Calculated properties

Q: What does r2SCAN+rVV10 give for the reaction Al-O + HF → Al-F + H-O of one molecule with one Al-O bond in amorphous LaAlO3 (at one 1.78 Å bond picked for a low transition state, with the attacked Al bonded to 4 O, and the leaving O to 3 Al and 1 La at angles of 91°, 92° and 175° to the bond) (remark: this method missed its lab check on reaction energies; a learned potential made the glass; other bonds change too; the search is unsure in glasses with a metal; the molecule falls apart with no barrier; the attacked bond doesn't fully break)?
A: The Δ<sub>r</sub>G at 25 °C and gas partial pressures of 1 bar each is -1.13 eV, the Δ<sub>r</sub>G at 400 °C and gas partial pressures of 1 bar each is -0.54 eV and the Δ<sub>r</sub>G at 900 °C and gas partial pressures of 1 bar each is 0.21 eV.

Q: What does r2SCAN+rVV10 give for the reaction Si-N + HBr → Si-Br + H-N of one molecule with one Si-N bond in SiBCN glass (H atomic fraction 8%, model stoichiometry Si<sub>28</sub>B<sub>24</sub>N<sub>54</sub>C<sub>8</sub>H<sub>10</sub>) (at one 1.77 Å bond picked for a low transition state and for a low product, with the attacked Si bonded to 3 N and 1 C, and the leaving N to 1 H, 1 B and 1 Si at angles of 108° and 146° to the bond) (remark: this method missed its lab check on reaction energies; the glass is a bond-switching model; other bonds change too; this glass's gap and easiest reactions may be those of defects; the molecule splits at another bond first)?
A: The Δ<sub>r</sub>G at 25 °C and gas partial pressures of 1 bar each is -0.62 eV, the Δ<sub>r</sub>G at 400 °C and gas partial pressures of 1 bar each is 0.01 eV and the Δ<sub>r</sub>G at 900 °C and gas partial pressures of 1 bar each is 0.83 eV.

Q: What does r2SCAN+rVV10 give for the reaction Si-O + CH3OH → Si-OCH3 + H-O of one molecule with one Si-O bond in amorphous SiOCN with 11% H (modelled as Si40O40N18C10H14) (at one 1.6 Å bond picked as typical, with the attacked Si bonded to 3 O and 1 C, and the leaving O to 2 Si at an angle of 120° to the bond) (remark: this method missed its lab check on reaction energies; the glass is a bond-switching model; other bonds change too; the attacked bond doesn't fully break)?
A: The Δ<sub>r</sub>G at 25 °C and gas partial pressures of 1 bar each is 2.34 eV, the Δ<sub>r</sub>G at 400 °C and gas partial pressures of 1 bar each is 3.07 eV and the Δ<sub>r</sub>G at 900 °C and gas partial pressures of 1 bar each is 3.99 eV.

Task: estimate the r2SCAN+rVV10 result for the reaction Ti-O + HCl → Ti-Cl + H-O of one molecule with one Ti-O bond in amorphous SrTiO<sub>3</sub> network (for one 1.83 Å bond taken as typical, with O (coordinated to 2 Ti and 2 Sr, at 90°, 94° and 129° to the bond) displaced from the attacked Ti (5-fold coordinated by O)) (remark: this method missed its lab check on reaction energies; a learned potential made the glass; other bonds change too; the search is unsure in glasses with a metal; the molecule falls apart with no barrier; the attacked bond doesn't fully break).
Answer: Δ<sub>r</sub>G at 25 °C and gas partial pressures of 1 bar each 0.75 eV, Δ<sub>r</sub>G at 400 °C and gas partial pressures of 1 bar each 1.36 eV and Δ<sub>r</sub>G at 900 °C and gas partial pressures of 1 bar each 2.16 eV